Computed values

## Mn<sub>8</sub>Be<sub>6</sub>Si<sub>6</sub>O<sub>24</sub>SeS [P23]
HISS results
remark: not the ground state
electron band mass: 0.44 mₑ

## Ge<sub>2</sub>STe [Pmc2<sub>1</sub>]
rSCAN results
remark: doubtful
electron band mass: 0.23 mₑ

## LuLi<sub>2</sub>KSb<sub>2</sub> [P-3m1]
GGA-PBEsol results
remark: doubtful
electron band mass: 0.51 mₑ

## MoTe<sub>2</sub> [P-6m2], free-standing 2D crystal, 2 layers
HISS+SOC results
electron band mass: 0.37 mₑ

## B<sub>4</sub>As<sub>3</sub>P [P6<sub>3</sub>mc]
r²SCAN results
electron band mass: 0.31 mₑ

## In3Ga3STe5 [Cm], sheet, 2 layers
HSE06+D3(BJ) results
electron band mass: 0.30 mₑ

## Na2HgF4 [C2/m]
vdW-DF3-opt2 results
electron band mass: 0.68 mₑ

## Ba2Cd2Se3SO16 [P1]
GGA-PBEsol results
electron band mass: 0.51 mₑ

## MgSbSe<sub>2</sub>I [C2/m]
r²SCAN results
electron band mass: 0.34 mₑ

## ScOCl [Pmmn], free-standing 2D crystal, 1 layer
SG4 results
electron band mass: 1.19 mₑ

## Pb5CdS6 [P-3m1]
r²SCAN results
electron band mass: 0.27 mₑ

## GaInSSe [Pmn2<sub>1</sub>]
GGA-PBEsol results
electron band mass: 0.24 mₑ

## In<sub>2</sub>S<sub>3</sub> [Cmc2<sub>1</sub>], free-standing 2D crystal, 1 layer
r2SCAN+D3(BJ) results
electron band mass: 0.32 mₑ

## Bi<sub>2</sub>Ga<sub>2</sub>Pt<sub>4</sub>ZrHf<sub>3</sub> [C2]
GGA-PBEsol results
electron band mass: 0.70 mₑ

## Hf4S7Se [Cm], sheet, 2 layers
r2SCAN+D3(BJ) results
remark: doubtful
electron band mass: 0.45 mₑ

## BiInPd<sub>2</sub>Zr<sub>2</sub> [I-42d]
HSE results
remark: doubtful
electron band mass: 0.44 mₑ

## PbGe<sub>2</sub>Br<sub>6</sub> [C2/m]
r²SCAN results
electron band mass: 0.42 mₑ

## BaSrPd2Te2 [Pc]
mBJ results
electron band mass: 0.24 mₑ

## Hf3TiS4Se4 [Cm]
r2SCAN+rVV10 results
electron band mass: 0.68 mₑ

## MnPbZnMgO<sub>6</sub> [R3]
HLE16 results
electron band mass: 1.83 mₑ

## Ca<sub>10</sub>N<sub>4</sub>SeS<sub>3</sub> [P1]
GGA-PBEsol results
electron band mass: 0.33 mₑ

## WMoSe2Te2 [C2/m]
r2SCAN+D3(BJ) results
remark: doubtful
electron band mass: 0.58 mₑ

## CaCs<sub>2</sub>ClI<sub>3</sub> [Immm]
GGA-PBEsol results
electron band mass: 0.33 mₑ

## TiZrMg<sub>2</sub>O<sub>6</sub> [R3]
GGA-PBEsol results
remark: doubtful
electron band mass: 2.28 mₑ